We ran DFT-LDA on Fe5Si3 (space group P63/mcm) (-3.6% biaxial strain in the (0001) plane) and found that its electronic density of states near the Fermi level (within about 0.4 eV) is 0.871 states/eV per atom, its electron spin polarization in an energy window around E_F is -34.45 % and its largest atomic spin magnetic moment is 1.670 μB. In experiments on unstrained Fe5Si3 (Mn5Si3 type, P63/mcm), the ordered moment is 1.05 μB (for Fe, one of two inequivalent Fe sites).
We ran DFT (PBE) on Ti3MoSi8 (space group C222, No. 21) and found that its electronic density of states near the Fermi level (within about 0.4 eV) is 0.318 states/eV per atom.